First-principles data

Al2GaInO6 (space group R-3, No. 148) / GGA-PBEsol / total (electronic + ionic) dielectric constant: 11.1
CdFr2Te2 (space group Ibam, No. 72) / r²SCAN / total (electronic + ionic) dielectric constant: 8.4
Sn2RbCsO3 (space group R-3m, No. 166), pressurized to 4.5 GPa / r²SCAN (remark: doubtful) / total (electronic + ionic) dielectric constant: 8.5
CuNa2RbO2 (space group I4/mmm, No. 139) / GGA-PBEsol / total (electronic + ionic) dielectric constant: 14.4
HfGeO4 (space group I-4m2) / r2SCAN+D3(BJ) / total (electronic + ionic) dielectric constant: 12.0
Al4In2P5As (space group P3m1, No. 156) / GGA-PBEsol / total (electronic + ionic) dielectric constant: 11.7
KCsSb2SSe3 (space group P1, No. 1), -1.5% (001) biaxial strain / r²SCAN / total (electronic + ionic) dielectric constant: 16.8
rhombohedral double perovskite TaBiBa2O6 / r²SCAN (remark: doubtful: two programs disagree under PBEsol) / total (electronic + ionic) dielectric constant: 115.2